DFT results

Compound  Symmetry  System  Functional  Remark  Result
ZB InP  -  O substituting for P complexed with Mg substituting for In (O_P–Mg_In), in its lowest form at each charge  HSE06  -  change in defect formation energy at -1.5% volumetric strain under hydrostatic deformation, charge state 0 -177 meV; change in defect formation energy at +1.5% volumetric strain under hydrostatic deformation, charge state 0 167 meV; formation energy relative to the unstrained crystal at -2% biaxial strain in the (001) plane, most stable orientation, defect charge 0 -237 meV; formation energy relative to the unstrained crystal at +2% biaxial strain in the (001) plane, most stable orientation, defect charge 0 191 meV; E_form(ε = -1%) − E_form(ε = 0), uniaxial σ ∥ [110], q = 0, lowest-energy orientation -56 meV; E_form(ε = +1%) − E_form(ε = 0), uniaxial σ ∥ [110], q = 0, lowest-energy orientation 50 meV
beta-Si3N4  P63/m, no. 176  Si-on-N antisite complexed with a Si-on-N antisite (Si_N–Si_N), charge +1, spin 1/2, on the N site with 3 Si at a mean 1.73 Å and the N site with 3 Si at a mean 1.73 Å, about C3 symmetry, nucleus: Si with 4 Si at 2.20 to 2.43 Å, part of the defect and with the most spin  r2SCAN on HSE06 geometries  this charge is never the stable one  atomic spin population (Voronoi partitioning) 0.306 electrons
polar Pca2_1 Hf0.5Zr0.5O2(001) slab between the (110) faces of two molybdenum electrodes shorted together  -  8 cation planes thick, ordered alloy, bcc Mo strained to fit the film, abrupt single-domain model, polarization counted from cubic fluorite, with Ti in place of the metal of the electrode's first plane at its top interface, at the top electrode  PBEsol with a finer k-mesh on r2SCAN+rVV10 geometries  the same calculation in r2SCAN+rVV10 missed its lab check; a band edge is near the Fermi level in r2SCAN+rVV10, so carriers may spill into the film; electrons in the film probably pin an interface's barrier; includes any change in the interface's bonding  switching-induced shift of the electron injection barrier (P away from minus toward the electrode) 0.62 eV
a-InZnO (In:Zn = 1:5)  -  Zn atom (bonded to 4 O; 3.86 Å from the defect) at an O vacancy (charge 0; the missing O was bonded to 1 In and 3 Zn; nearest metals Zn at 1.7 Å, Zn at 1.9 Å, Zn at 2.0 Å, In at 2.6 Å and Zn at 3.1 Å)  HSE06 on r2SCAN geometries  such values missed their lab check; a learned potential made the glass; it may ionize in a larger cell  ⁶⁷Zn quadrupolar coupling constant C_Q -38.1 MHz
rutile GeO2  -  Si substituting for Ge complexed with Ga substituting for Ge (Si_Ge–Ga_Ge), charge +1, spin 1, about Cs symmetry, nucleus: O with 2 Ge at 1.98 to 2.01 Å and 1 Ga at 2.10 Å, with the most spin  r2SCAN on HSE06 geometries  in a test radical the isotropic part was over 25% off the all-electron value  ¹⁷O hyperfine coupling (Axx + Ayy + Azz)/3 -38.0 MHz; axial component of the ¹⁷O hyperfine tensor, (A∥ − A_iso)/2 -47.6 MHz
the reaction N2O* → NO* + N* on Rh(111) precovered with 9.9 O per nm²  -  1.01 nm² cell  rev-vdW-DF2  this method missed its lab check on clean surfaces' barriers; the barrier may be far too high, as the path may not begin at the reactant's lowest pose; the layer rearranges into a higher form than its reference, and a lower one may exist; the search may have missed a lower arrangement of the layer; the saddle is mainly another motion than the bond's breaking; it binds differently on the clean surface  ETS(covered) − ETS(clean), both relative to the gas phase 1.66 eV
amorphous SiO2 with a surface OH density of 4.1 nm⁻²  -  reaction O-H* + O-Nb(OEt)4* → (O)2Nb(OEt)3* + EtOH (later ligand exchange; following O-H* + Nb(OEt)5 → O-Nb(OEt)4* + EtOH; the grafted Nb is bonded to one O and one OH of the surface), 1.45 nm² cell  transition-state theory on HSE06-D3(BJ)//r2SCAN+rVV10 with a ωB97M-V cluster correction  r2SCAN+rVV10 missed its lab check on barriers; one patch of a glass that a learned potential made; the products lie above the transition state  barrier-crossing rate constant at 100 °C expressed as log10(k/s⁻¹) 8.0; barrier-crossing rate constant at 200 °C expressed as log10(k/s⁻¹) 8.9; barrier-crossing rate constant at 300 °C expressed as log10(k/s⁻¹) 9.5; barrier-crossing rate constant at 400 °C expressed as log10(k/s⁻¹) 9.9
HfO2:Y,Mo (12.5 and 6.25 cat%, respectively) in the monoclinic P21/c phase  -  stress-free, one quasi-random Hf26Y4Mo2O64 cell  r²SCAN  not checked against measurements  mean optical dielectric constant 4.73
SiO2 film on (1-100)-oriented 4H-SiC  -  O atom (bonded to 2 Si at 1.63 to 1.65 Å with an angle of 123°; 3.4 Å from the defect's centre; 0.3 Å into the amorphous SiO2 from the interface) at interstitial H (charge 0; spin moment 1 μB; 0.1 Å into the 4H-SiC from the interface) in a stack  PBEsol ΔSCF on HSE06 geometries  atoms' shifts narrowly missed their lab check; one small model of the interface  initial-state component of the O 1s binding-energy shift, referenced to the average peak position inside the pristine a-SiO2 0.03 eV; core-hole screening part of the oxygen 1s XPS peak shift from the mean position inside the defect-free amorphous SiO2 layer -0.71 eV
bilayer In2S3 in the α-In2Se3 structure with oppositely polarized layers (tetrahedral sides inward, AcBbA BcCaB stacking)  -  at -2% biaxial strain, sites lettered from the bottom, anions in capitals  r2SCAN+rVV10  not checked against measurements; a layer's own planes slip at some shifts, so it may keep its form only by symmetry  vertical distance between the nearest atomic planes of adjacent layers 3.060 Å; potential step ΔV (upper minus lower vacuum) 8.7 mV; rigid-layer shear mode frequency 13.9 cm⁻¹; rigid-layer LBM frequency 25.1 cm⁻¹; atom-averaged electrostatic potential of the upper layer minus that of the lower layer 7.8 mV; electron transfer from the bottom layer to the top layer 0.13 ×10¹² cm⁻²
amorphous InGaZnO4 with 6.9 OH/nm²  -  band of the O-H stretch of OH bonded to Ga (one mode per cell) at the reacting site before the step O-H* + O-AlMe2* → (O)2AlMe* + CH4 (earlier: AlMe3 monomer binds at O-H and loses Me as CH4), 1.2 nm² cell  rev-vdW-DF2  not checked against measurements; one small patch, and a learned potential made the glass  out-of-plane IR intensity per cell 6.1 km/mol
In-Ga-Zn oxide (amorphous, 1:2:1 metal atomic ratio)  -  O atom (of a hydroxyl; neighbours Zn at 2.06 Å (which has 4 O), In at 2.20 Å (6 O), In at 2.32 Å (6 O); H at 0.983 Å; 0.98 Å from the defect) at interstitial H (charge +1; as a hydroxyl; nearest metals Zn at 2.4 Å, Ga at 2.4 Å, In at 2.6 Å, In at 2.6 Å and In at 2.7 Å)  r2SCAN with half a core hole  such values missed their lab check; a learned potential made the glass  O K-edge XAS onset shift vs. the same atom in the defect-free structure 2.32 eV; O K-edge NEXAFS centroid shift referenced to the same atom without the defect 1.41 eV
NbSi2  P6222, no. 180  C40 structure, in tension along [10-10], other stresses relaxed  r²SCAN  -  elastic modulus E in the small-strain limit 343 GPa
O vacancy decorated with 2 H atoms in the interfacial region of Al2O3 on Ge(001)  -  0.4 Å into the amorphous Al2O3 from interface 1, the upper (001) face of Ge against Al2O3  r²SCAN  one site in one model; includes a wider rearrangement of the stack; the carrier is trapped on other atoms nearby; its rebonding leaves an atom further out short of a bond; not checked against measurements  binding energy of 2 H relative to free atoms (positive = bound), in charge state -1 before and after 4.71 eV; binding energy of 2 H relative to free atoms (positive = bound), in charge state -2 before and after 4.55 eV
reaction Al(C2H5)(CH3O)* → Al(CH3O)* + C2H5* on Al-terminated D0₂₃-ZrAl3(110)  -  -  optB88-vdW//rev-vdW-DF2  this method puts whole depositions too far uphill  reaction energy relative to isolated adsorbed species, without coadsorbate interactions 0.73 eV
monoclinic Ga2O3  -  Ga vacancy complexed with In substituting for Ga (V_Ga–In_Ga), charge -1, spin 1, on the Ga site with 4 O at a mean 1.84 Å and the Ga site with 6 O at a mean 2.00 Å, about Cs symmetry  HSE06  -  spin population summed over all Ga atoms -0.03 electrons; spin population summed over all In atoms 0.00 electrons; spin population summed over all O atoms 2.03 electrons
2H-MoTe2  -  Pt in an interstitial position (Pt_i), with the pure elements as reservoirs  HSE06  a lower state may be missing; a hybrid suits this metal reservoir poorly; not checked against measurements  defect formation energy at mid-gap 0.82 eV; most stable charge state with the Fermi level at midgap 0.00 e; formation energy (charge 0, Fermi level at VBM) 0.82 eV
CH3OH* dissociation to CH3O* and H* on the Ir(111) surface at a Cp precoverage of 1.9 nm⁻²  -  1.61 nm² cell  harmonic transition-state theory on RPBE//rev-vdW-DF2  the layer has a lower arrangement that the search missed  base-10 logarithm of the forward reaction rate constant in s⁻¹ at 200 °C 3.0; base-10 logarithm of the forward reaction rate constant in s⁻¹ at 300 °C 4.5; base-10 logarithm of the forward reaction rate constant in s⁻¹ at 400 °C 5.5; lg(k_rev/s⁻¹) at 300 °C, site-normalised, unit coverages 8.6
alpha-GaN  -  Fe in an interstitial position (Fe_i), in the lowest form on its migration path  HSE06  a rival form or path lies close; not checked against measurements  trace of the relaxation volume tensor for q = +1, EF at the VBM 15.2 Å3; relaxation volume in charge state +1 with the Fermi level at the conduction band minimum 21.3 Å3
slab of Ge(110) whose top-layer atoms are each capped with one H  -  etch step Br2(g) → Br (on a further Ge) + Br (on the site's own Ge), with the surface's Ge-Ge and Ge-Ge parted, and Ge-H formed (the first reaction of Br2 near the Ge-Ge chain bond of (*Ge)(*GeH)2GeH), 1.36 nm² cell  r2SCAN+rVV10  -  dipole change Δμ per cell along the outward surface normal (TS minus starting surface) -1.14 e Å; Hirshfeld partial charge on the reacting germanium in the transition state 0.08 e; Δμz per cell (surface with adsorbed products − initial surface, z pointing out of the surface) -0.45 e Å
Zn2SnO4 (P4122) with Ge on 6.25% of the Zn sites (1.5×10²¹ cm⁻³)  -  periodic array of neutral dopants, site beside 4 O, at the undoped r2SCAN lattice, site symmetry 2, no spin-orbit coupling  TASK on r2SCAN geometries  not checked against measurements  computed host bandgap before doping 2.892 eV
bare Al(111)  -  O atom (bonded to N, and to Al of the surface) of intact adsorbed NO, coverage 0.91 per nm²  r2SCAN on r2SCAN+rVV10 geometries  at best metastable, as a reacted form is lower  O Bader charge (ground state) -0.89 e; q_Bader(O) with the core hole (hole charge included) -0.58 e; adsorbate's uptake of Bader electrons in response to core ionisation (overstates the charge transfer) 0.61
amorphous In-Zn oxide (In:Zn = 1:1)  -  O atom (bonded to 1 In and 3 Zn; 3.15 Å from the defect) at an O vacancy (charge 0; the missing O was bonded to 1 In and 3 Zn; nearest metals In at 1.9 Å, Zn at 2.0 Å, Zn at 2.3 Å, Zn at 2.4 Å and In at 2.9 Å)  HSE06 on r2SCAN geometries  such values missed their lab check; a learned potential made the glass; it may ionize in a larger cell  oxygen-17 quadrupolar coupling C_Q -1.81 MHz
Ta(NMe2)5 adsorbed on bare hexagonal La2O3(0001)  -  coverage 0.83 per nm², intact  RPBE-D3//r2SCAN+rVV10  not checked against measurements  E_slab+ads − E_slab − E_ads,free -0.74 eV
monoclinic ZrO2  -  Si substituting for Zr complexed with La substituting for Zr (Si_Zr–La_Zr), charge -1, C1 symmetry, local vibrational mode: the 2nd highest of 3, mainly a stretch of O-Si  PBEsol at r2SCAN's lattice  its lab check passed, but had no case like this  harmonic wavenumber ν̃ 858 cm⁻¹
amorphous In-Ga-Zn oxide (In:Ga:Zn = 1:1:4)  -  O atom (bonded to 4 Zn at 1.95 to 2.02 Å), defect-free, quenched sample 5  HSE06 on r2SCAN geometries  such values missed their lab check; a learned potential made the glass; the sign means little, as η is near 1  oxygen-17 quadrupolar coupling C_Q 1.76 MHz
C  Fd-3m  Cr on C's site, charge -1, 1 unpaired electron  HSE06  rough, as its electronic state depends on the k-points  shortest Cr–C distance around Cr (×4) 1.76 Å; harmonic chromium–carbon stretch constant for the 4 closest carbon atoms 29.6 eV/Å²
uncovered (0001) face of ruthenium  -  band of the umbrella of CH3 bonded to Si (2 modes per cell) at the reacting site after the step SiMe3* → SiMe2* + Me* (earlier: SiMe3(NMe2) dissociates at its bond to NMe2), 1.0 nm² cell  r2SCAN+rVV10  not checked against measurements; the product may have lower forms  out-of-plane IR intensity per cell 7.8 km/mol
elementary step SiH2CH3* + * → CH3* + SiH2* on Pt(111)  -  -  RPBE//rev-vdW-DF2  not checked against measurements  reaction energy relative to isolated adsorbed species, without coadsorbate interactions -0.34 eV
uncovered (110) face of tantalum  -  Cl atom (bonded to Hf, and to Ta of the surface; one of 2 alike) of intact adsorbed HfCl4, coverage 0.81 per nm²  r2SCAN+rVV10  partly dissociated, with a bond stretched by over 18%  internuclear distance of the chlorine-hafnium bond 2.47 Å; adsorbate–surface Cl–Ta bond length 2.59 Å; z − z(top heavy atom of the adsorbate-free surface) 2.8 Å
F-43m GaP containing 7.7×10²⁰ cm⁻³ of Be_Ga defects (3.12% of Ga sites)  -  periodic array of neutral dopants, at the undoped r2SCAN lattice, no spin-orbit coupling  r²SCAN  the same calculation in HSE06 missed its lab check  optical effective mass of the valence-band holes 0.463 m0; bare plasma energy 1.52 eV
the aqueous conversion of [Co(C2H8N2)(OH)(H2O)3]²⁺ (octahedral, singlet, ligand bound by 2 amine N) to [Co(C2H8N2)(OH)(H2O)3]²⁺ (octahedral, quintet, ligand bound by 2 amine N)  -  ligand, in any protonation state: ethylenediamine  LC-ωPBE-D3(BJ)/SMD//B3LYP-D4 with no outer waters  not checked against measurements  change in standard Gibbs free energy at 25 °C 60.3 kJ/mol